Simulation summary

- CaC2-type C<sub>2</sub>Sr, ε_[110] = +1%, uniaxial: DFT (r2SCAN) total energy per atom referenced to zero strain 0.515 meV/atom, uniaxial tensile stress (negative in compression) 0.911 GPa
- InP, ε<sub>biax</sub> = +2% in the (111) plane: GFN1-xTB (tight binding) total energy per atom referenced to zero strain 7.865 meV/atom, mean in-plane stress (negative in compression) 2.334 GPa
- zinc-blende ZnSe [F-43m], +1% uniaxial strain along [111]: DFT-PBE total energy per atom referenced to zero strain 0.789 meV/atom, uniaxial tensile stress (negative in compression) 0.998 GPa
- AlGa<sub>2</sub>N<sub>3</sub> [#119], ε<sub>biax</sub> = -1% in the (001) plane: PET-MAD-S 1.6 (machine-learned potential) total energy per atom referenced to zero strain 1.966 meV/atom, mean in-plane stress (negative in compression) -2.885 GPa
- TiMoN2 [Imm2], -2.4% biaxial strain in the (001) plane, other dimensions held: DFT (r2SCAN) total energy per atom referenced to zero strain 34.23 meV/atom, mean in-plane stress (negative in compression) -24.12 GPa
- TeZn, +3% strain along the [111] axis, no transverse cell relaxation: bond-order (force field) total energy per atom referenced to zero strain 6.582 meV/atom, uniaxial tensile stress (negative in compression) 2.436 GPa
- hexagonal NiS, ε_[1-100] = -2.4%, uniaxial: MACE-MPA-0 (machine-learned potential) total energy per atom referenced to zero strain 2.250 meV/atom, uniaxial tensile stress (negative in compression) -2.298 GPa
- AlB2-type YB2 [P6/mmm], -1.2% biaxial strain in the (0001) plane: MACE-MPA-0 (machine-learned potential) total energy per atom referenced to zero strain 4.283 meV/atom, mean in-plane stress (negative in compression) -4.845 GPa
- Zn2STe [P3m1], +3% biaxial strain in the (0001) plane, other dimensions held: DFT-PBEsol total energy per atom referenced to zero strain 15.05 meV/atom, mean in-plane stress (negative in compression) 3.647 GPa
- Pb<sub>2</sub>S<sub>2</sub>SeSn [#139], ε<sub>biax</sub> = -0.75% in the (001) plane: SCAN total energy per atom referenced to zero strain 1.679 meV/atom, mean in-plane stress (negative in compression) -1.159 GPa
- low quartz (O<sub>2</sub>Si), ε<sub>biax</sub> = +1% in the (0001) plane: Tersoff (force field) total energy per atom referenced to zero strain 0.881 meV/atom, mean in-plane stress (negative in compression) 1.039 GPa
- MgO<sub>2</sub>Zn [#160], ε<sub>biax</sub> = +1.5% in the (0001) plane: DFT (LDA) total energy per atom referenced to zero strain 4.264 meV/atom, mean in-plane stress (negative in compression) 3.887 GPa